- C₉H₇N₅ [P1̄]: HSE06+D3 computed smallest direct gap 4.804 eV
- C₈H₇BrO₂ [P1̄], pressurized to 2 GPa: DSH computed smallest direct gap 4.513 eV
- CsNbO3 [R3m]: vdW-DF-cx computed smallest direct gap 3.084 eV
- PbCdZnSe₃ [P3m1]: r2SCAN computed smallest direct gap 1.663 eV
- C₂H₄O₂SSe [Pc], -3% [010] uniaxial strain: HSE06+D3 computed smallest direct gap 4.687 eV
- GaBAs2 [R3m], on the lattice of InBAs2: HSE06 computed smallest direct gap 0.682 eV
- CsScSe₂ [C2/c]: SOGGA computed smallest direct gap 2.055 eV
- KLuO₂ [P6₃/mmc], pressurized to 20 GPa: HSE06 computed smallest direct gap 5.950 eV
- ordered Si₀.₅Sn₀.₅ [I4̄], (001) in-plane biaxial strain of +0.8%: GW (G₀W₀@HSE06) computed smallest direct gap 1.524 eV
- Ba₂CdBr₆ [P3̄1m]: HSE06 computed smallest direct gap 4.323 eV
- Na₃Ba₃As₂Bi [P6̄2m], pressurized to 3 GPa: SCAN computed smallest direct gap 1.041 eV
- Rb₂LaSbTe₃S [Pm]: evGW@r2SCAN computed smallest direct gap 2.738 eV